formula, case, method, remark, result
bare Mo(110), "W atom (bonded to 4 N, and to Mo of the surface) of intact adsorbed W(NtBu)2(NMe2)2, coverage 0.65 per nm²", r2SCAN ΔSCF on r2SCAN+rVV10 geometries, "not checked against measurements; partly dissociated, with a bond stretched by over 18%; at best metastable, as a reacted form is lower; less sure for a transition metal in a compound", "core-level W 4f7/2 binding-energy shift (relative to W bonded to 4 N in gaseous W(NtBu)2(NMe2)2, after adding the adsorbate-free surface's work function) -1.58 eV; initial-state part of the W 4f7/2 shift (relative to W bonded to 4 N in gaseous W(NtBu)2(NMe2)2, after adding the adsorbate-free surface's work function) 1.08 eV; final-state (screening) part of the W 4f7/2 shift (relative to W bonded to 4 N in gaseous W(NtBu)2(NMe2)2, after adding the adsorbate-free surface's work function) -2.66 eV"
wurtzite ZnO(10-10) hydroxylated to 3.0 terminal and 3.0 bridging OH plus 3.0 adsorbed H2O per nm², "W atom (in F5W; bonded to 5 F, and to O of the surface) of the adsorbed product of the step O-H* + WF6 → O-WF5* + HF, coverage 0.75 per nm²", HSE06 ΔSCF on r2SCAN+rVV10 geometries, "not checked against measurements; the product may have lower forms; less sure, as electrons probably drifted into a level that the hole pulls down; less sure for a transition metal in a compound", core-level W 4f7/2 binding-energy shift (relative to W bonded to 6 F in gaseous WF6) -3.73 eV
"Si3N4(0001) (β phase, NH2: 6.0 nm⁻², NH: 6.0 nm⁻²)", "W atom (in Cl3H3N2W; bonded to N and 3 Cl, and to N of the surface) of the adsorbed product of the step N-WCl4* + N2H4 → N-WCl3(NHNH2)* + HCl (earlier: WCl5 binds at N-H and loses Cl as HCl), coverage 0.67 per nm²", r2SCAN ΔSCF on r2SCAN+rVV10 geometries, not checked against measurements; the product may have lower forms; about the mean of a spin-split line; less sure for a transition metal in a compound, core-level W 4f7/2 binding-energy shift (relative to W bonded to 6 F in gaseous WF6) -8.79 eV; initial-state part of the W 4f7/2 shift (relative to W bonded to 6 F in gaseous WF6) -6.53 eV; final-state (screening) part of the W 4f7/2 shift (relative to W bonded to 6 F in gaseous WF6) -2.26 eV
hydroxylated cubic bixbyite In2O3(111) (3.4 bridging OH/nm²), "W atom (in F5W; bonded to 5 F, and to O of the surface) of the adsorbed product of the step O-H* + WF6 → O-WF5* + HF, coverage 0.56 per nm²", r2SCAN ΔSCF on r2SCAN+rVV10 geometries, "not checked against measurements; the product may have lower forms; less sure, as electrons probably drifted into a level that the hole pulls down; less sure for a transition metal in a compound", core-level W 4f7/2 binding-energy shift (relative to W bonded to 6 F in gaseous WF6) -4.70 eV; final-state (screening) part of the W 4f7/2 shift (relative to W bonded to 6 F in gaseous WF6) -2.49 eV
hydroxylated α-Al2O3(0001) surface with 15.3 bridging OH groups per nm², "W atom (in Cl3HOW; bonded to O and 3 Cl, and to 3 O of the surface) of the adsorbed product of the step O-WCl4* + H2O → O-WCl3(OH)* + HCl (earlier: WCl5 binds at O-H and loses Cl as HCl), coverage 0.73 per nm²", r2SCAN ΔSCF on r2SCAN+rVV10 geometries, not checked against measurements; the product may have lower forms; about the mean of a spin-split line; less sure for a transition metal in a compound, core-level W 4f7/2 binding-energy shift (relative to W bonded to 6 F in gaseous WF6) -7.06 eV; initial-state part of the W 4f7/2 shift (relative to W bonded to 6 F in gaseous WF6) -4.92 eV; final-state (screening) part of the W 4f7/2 shift (relative to W bonded to 6 F in gaseous WF6) -2.14 eV
amorphous SiO2 with a surface OH density of 4.1 nm⁻², "W atom (in a molecule with no bond to the surface; bonded to 6 Cl) of intact adsorbed WCl6, coverage 0.69 per nm²", r2SCAN ΔSCF on r2SCAN+rVV10 geometries, "not checked against measurements; one small patch, and a learned potential made the glass; the surface is metastable, as it has a lower form; less sure, as electrons probably drifted into a level that the hole pulls down; less sure for a transition metal in a compound", core-level W 4f7/2 binding-energy shift (relative to W bonded to 6 Cl in gaseous WCl6) -0.61 eV; final-state (screening) part of the W 4f7/2 shift (relative to W bonded to 6 Cl in gaseous WCl6) -0.87 eV